Simulation summary

r2SCAN run on Ba2Cu3AgO4 in C2/m, monoclinic, +2% uniaxial strain along [010], other dimensions held finished: lowest q = 0 optical phonon frequency ν_opt (minus sign if imaginary) = 30.95 1/cm, ⟨ε_∞⟩ = 5.439, n_∞ (orientational average) = 2.332
r2SCAN run on Pt2AuHg3 in P4/mmm, tetragonal, at 3 GPa finished: lowest q = 0 optical phonon frequency ν_opt (minus sign if imaginary) = 26.14 1/cm
GFN1-xTB (tight binding) run on indium mononitride, -2.4% uniaxial strain along [11-20], other dimensions held finished: lowest q = 0 optical phonon frequency ν_opt (minus sign if imaginary) = 67.06 1/cm
r2SCAN run on D022 VNi3 in I4/mmm, tetragonal, +0.75% biaxial strain in the (001) plane finished: lowest q = 0 optical phonon frequency ν_opt (minus sign if imaginary) = 211.2 1/cm
PBEsol run on HfMoSi in P-62m, hexagonal finished: lowest q = 0 optical phonon frequency ν_opt (minus sign if imaginary) = 76.91 1/cm
r2SCAN run on TlNbO4 in Pnc2, orthorhombic, on the lattice of InNbO4 finished: lowest q = 0 optical phonon frequency ν_opt (minus sign if imaginary) = 84.59 1/cm, ⟨ε_∞⟩ = 5.628, n_∞ (orientational average) = 2.372
MACE-MPA-0 (machine-learned potential) run on Ca8N2Bi2TeSe in Amm2 finished: lowest q = 0 optical phonon frequency ν_opt (minus sign if imaginary) = 58.35 1/cm
r2SCAN run on BeZnCd4Se6 in Cm finished: lowest q = 0 optical phonon frequency ν_opt (minus sign if imaginary) = 41.13 1/cm, ⟨ε_∞⟩ = 6.279, n_∞ (orientational average) = 2.506
PBEsol run on InSnSb in F-43m, cubic, on the lattice of AgSnSb finished: lowest q = 0 optical phonon frequency ν_opt (minus sign if imaginary) = 116.7 1/cm
r2SCAN run on HfPd5 in Cmmm, orthorhombic finished: lowest q = 0 optical phonon frequency ν_opt (minus sign if imaginary) = 109.0 1/cm
r2SCAN run on Ti2AlN in P63/mmc, hexagonal finished: lowest q = 0 optical phonon frequency ν_opt (minus sign if imaginary) = 108.6 1/cm
PBEsol run on cadmium tetraphosphide in P21/c, monoclinic finished: lowest q = 0 optical phonon frequency ν_opt (minus sign if imaginary) = 32.59 1/cm, Tr(κ_L)/3 at room temperature = 0.920 W m⁻¹ K⁻¹, mean κ_lat of the monoisotopic crystal at room temperature = 0.921 W m⁻¹ K⁻¹
MACE-MPA-0 (machine-learned potential) run on Ga2AlP3 in P3m1, trigonal, on the lattice of Ga2AlAs3 finished: lowest q = 0 optical phonon frequency ν_opt (minus sign if imaginary) = 51.11 1/cm
rVV10 run on TiSn in P63/mmc, hexagonal finished: lowest q = 0 optical phonon frequency ν_opt (minus sign if imaginary) = 114.7 1/cm
PBEsol run on NaHHfF6 in P1, triclinic finished: lowest q = 0 optical phonon frequency ν_opt (minus sign if imaginary) = 69.78 1/cm, ⟨ε_∞⟩ = 2.029, n_∞ (orientational average) = 1.425
PBEsol run on wurtzite MgSe in P63mc finished: lowest q = 0 optical phonon frequency ν_opt (minus sign if imaginary) = 53.87 1/cm, Tr(κ_L)/3 at room temperature = 16.05 W m⁻¹ K⁻¹, in-plane (⊥ c) lattice thermal conductivity at room temperature = 15.08 W m⁻¹ K⁻¹, lattice thermal conductivity in the c direction at room temperature = 17.98 W m⁻¹ K⁻¹, mean κ_lat of the monoisotopic crystal at room temperature = 17.11 W m⁻¹ K⁻¹
PET-OMat-S (machine-learned potential) run on niobium diarsenide in C2/m, monoclinic, +3% biaxial strain in the (100) plane finished: lowest q = 0 optical phonon frequency ν_opt (minus sign if imaginary) = 111.0 1/cm
rVV10 run on Ti5S2Se6Te2 in P3m1, trigonal, -1% biaxial strain in the (0001) plane finished: lowest q = 0 optical phonon frequency ν_opt (minus sign if imaginary) = 15.37 1/cm
PBEsol run on TaTi2Mo3 in P4/mmm, tetragonal finished: lowest q = 0 optical phonon frequency ν_opt (minus sign if imaginary) = 46.71 1/cm, phonon-limited basal-plane resistivity at room temperature = 22.03 μΩ·cm, phonon-limited resistivity along the c axis at room temperature = 24.55 μΩ·cm, electron-phonon coupling constant λ = 1.186, mean free path l_e of conduction electrons at room temperature = 2.555 nm
r2SCAN run on K2NaBi in P63/mmc, hexagonal, -3% biaxial strain in the (0001) plane finished: lowest q = 0 optical phonon frequency ν_opt (minus sign if imaginary) = 32.86 1/cm
r2SCAN+D3(BJ) run on antifluorite Li2Te in Fm-3m finished: lowest q = 0 optical phonon frequency ν_opt (minus sign if imaginary) = 266.9 1/cm, ⟨ε_∞⟩ = 4.604, n_∞ (orientational average) = 2.146, birefringence (n_e − n_o) = 0.000
PBEsol run on ScTaIr2 in Cmmm, orthorhombic finished: lowest q = 0 optical phonon frequency ν_opt (minus sign if imaginary) = -34.30 1/cm
r2SCAN run on Cd2Zn3Se3Te2 in R3m, +1% biaxial strain in the (11-20) plane finished: lowest q = 0 optical phonon frequency ν_opt (minus sign if imaginary) = 25.81 1/cm
PBEsol run on SnSi2 in I-4m2, tetragonal finished: lowest q = 0 optical phonon frequency ν_opt (minus sign if imaginary) = 61.24 1/cm